First-principles data

thermal ALD cycle RhH(PF3)4 / purge / N2H4 / purge for Rh on Rh(111), doses: 10 Pa for 2 s then 100 Pa for 10 s, with 5 s purges by a mean-field microkinetic model on rev-vdW-DF2 (worse than guessing on published processes) (remark: this model missed its lab check; no growth of Rh, with solid Rh2P favoured; that may be false, as this functional puts deposition too far uphill; the precursor alone deposits more if its residues can form a compound; not yet steady) → net GPC (Rh, 300 °C) 0.029 atoms/nm²
thermal ALD of RhSi on Si-terminated MnP-type RhSi(011) (b < a < c) using [RhCl(CO)2]2 followed by SiH3Cl, doses: 10 Pa for 2 s then 100 Pa for 10 s, with 5 s purges by a mean-field microkinetic model on r²SCAN+rVV10//rev-vdW-DF2 (worse than guessing on published processes) (remark: this model missed its lab check; growth from the precursor alone may be false; the model has no sink for the precursor's carbon, so any that stays limits growth; some by-products' volatility is assumed; saturation is unsure, as dense layers rebuild the surface; self-limited growth) → net GPC (Rh, 200 °C) 4.0 atoms/nm², net GPC (Si, 200 °C) 5.4 atoms/nm²